{"compound": "monoclinic TiGeO₄", "space_group": "P2₁/c", "method": "PET-OMAD-S (machine-learned potential)", "energy relative to the I-4m2 structure [meV/atom]": -13.68}
{"compound": "orthorhombic AlNbO₄ (aluminum niobate)", "space_group": "Cmmm", "method": "AM05", "remark": "doubtful: it includes the strain energy of another functional's geometry", "energy relative to the I-4m2 structure [meV/atom]": -4.40}